{"compound": "trigonal Ni4PtFe", "space_group": "#156", "method": "SevenNet-0 (machine-learned potential)", "polycrystalline shear modulus in the Voigt-Reuss-Hill approximation [GPa]": 64.26, "aggregate Young's modulus Y (VRH) [GPa]": 177.3, "elastic stiffness c11 [GPa]": 349.7, "elastic stiffness c12 [GPa]": 243.8, "elastic stiffness c13 [GPa]": 161.6, "elastic stiffness c33 [GPa]": 382.1}
{"compound": "monoclinic InAl5P3As3", "space_group": "#8", "method": "GFN1-xTB (tight binding)", "polycrystalline shear modulus in the Voigt-Reuss-Hill approximation [GPa]": 28.69, "aggregate Young's modulus Y (VRH) [GPa]": 75.14, "highest Γ-point phonon frequency of the simulation cell [1/cm]": 409.9, "excess enthalpy over a mechanical mixture of Cm In2PAs and Cm Al2PAs [meV/atom]": -118.3, "Poisson's ratio from the Hill-averaged bulk and shear moduli": 0.309, "empirically estimated Vickers hardness [GPa]": 4.332}
{"compound": "Ba2HfZrO6", "space_group": "P4/mmm", "method": "r²SCAN+D3(BJ)-ATM", "polycrystalline shear modulus in the Voigt-Reuss-Hill approximation [GPa]": 106.4, "aggregate Young's modulus Y (VRH) [GPa]": 264.0, "elastic stiffness c11 [GPa]": 307.2, "elastic stiffness c12 [GPa]": 115.9, "elastic stiffness c13 [GPa]": 86.66, "elastic stiffness c33 [GPa]": 336.6}
{"compound": "rhombohedral Sc4Sb3AsSe8Te4", "space_group": "#160", "method": "PET-OMAD-S+D3(BJ) (machine-learned potential)", "polycrystalline shear modulus in the Voigt-Reuss-Hill approximation [GPa]": 32.71, "aggregate Young's modulus Y (VRH) [GPa]": 81.39, "elastic stiffness c11 [GPa]": 91.15, "elastic stiffness c12 [GPa]": 26.26, "elastic stiffness c13 [GPa]": 37.94, "elastic stiffness c33 [GPa]": 91.44}
{"compound": "Mg10AlIn3", "space_group": "Cm", "method": "PET-MAD-S 1.6 (machine-learned potential)", "polycrystalline shear modulus in the Voigt-Reuss-Hill approximation [GPa]": 23.12, "aggregate Young's modulus Y (VRH) [GPa]": 58.85, "highest Γ-point phonon frequency of the simulation cell [1/cm]": 298.2, "Poisson's ratio from the Hill-averaged bulk and shear moduli": 0.273, "isotropic aggregate V_P [km s⁻¹]": 4.774, "transverse acoustic velocity v_T in polycrystalline form [km s⁻¹]": 2.668}
{"compound": "hexagonal MoSeTe", "space_group": "#186", "method": "rev-vdW-DF2", "polycrystalline shear modulus in the Voigt-Reuss-Hill approximation [GPa]": 33.68, "aggregate Young's modulus Y (VRH) [GPa]": 81.18, "elastic stiffness c11 [GPa]": 149.8, "elastic stiffness c12 [GPa]": 35.31, "elastic stiffness c13 [GPa]": 12.90}
{"compound": "tetragonal ZrHfN2", "space_group": "#123", "method": "PET-OMat-S (machine-learned potential)", "polycrystalline shear modulus in the Voigt-Reuss-Hill approximation [GPa]": 131.7, "aggregate Young's modulus Y (VRH) [GPa]": 335.5, "excess enthalpy over a mechanical mixture of Fm-3m HfN and Fm-3m ZrN [meV/atom]": 1.497, "Poisson's ratio from the Hill-averaged bulk and shear moduli": 0.274, "isotropic aggregate V_P [km s⁻¹]": 6.375, "transverse acoustic velocity v_T in polycrystalline form [km s⁻¹]": 3.559}
{"compound": "cubic BaSrSbVO6", "space_group": "#216", "method": "PET-OMat-S (machine-learned potential)", "polycrystalline shear modulus in the Voigt-Reuss-Hill approximation [GPa]": 53.11, "aggregate Young's modulus Y (VRH) [GPa]": 142.7, "highest Γ-point phonon frequency of the simulation cell [1/cm]": 770.2, "Poisson's ratio from the Hill-averaged bulk and shear moduli": 0.343, "isotropic aggregate V_P [km s⁻¹]": 6.048, "transverse acoustic velocity v_T in polycrystalline form [km s⁻¹]": 2.955}